GaSi3C3N [Pm], bromine interstitial defect (Br_i) / r²SCAN / volume change on inserting one Br atom 23.7 Å³ / net cell magnetic moment change ΔM for one added Br atom 1 Bohr magnetons